{"formula": "Hf2CrB6", "sg": "P6/mmm", "xc": "DFT-r2SCAN", "mean ε2 over 800–2500 nm (interband only, no Drude term)": 36}
{"formula": "hexagonal HfZrBiP", "sg": "P6₃mc", "xc": "DFT-r2SCAN", "mean ε2 over 800–2500 nm (interband only, no Drude term)": 35}
{"formula": "tetragonal LaIr₄Sn₆", "sg": "I4̄2m", "xc": "DFT-r2SCAN", "mean ε2 over 800–2500 nm (interband only, no Drude term)": 11}
{"formula": "MgTi3N4", "sg": "Cmmm", "xc": "DFT-r2SCAN", "mean ε2 over 800–2500 nm (interband only, no Drude term)": 5.5}
{"formula": "orthorhombic Ti₆CrRh₅", "sg": "Cmmm", "xc": "DFT-r2SCAN", "mean ε2 over 800–2500 nm (interband only, no Drude term)": 32}
{"formula": "InTi3Se6", "sg": "P-3m1", "xc": "r²SCAN+rVV10", "mean ε2 over 800–2500 nm (interband only, no Drude term)": 17}
{"formula": "orthorhombic HfTiN", "sg": "Pmn2₁", "xc": "DFT-r2SCAN", "mean ε2 over 800–2500 nm (interband only, no Drude term)": 25}
{"formula": "Sr3Au4Sb2", "sg": "C2/m", "xc": "r²SCAN+rVV10", "mean ε2 over 800–2500 nm (interband only, no Drude term)": 9.7}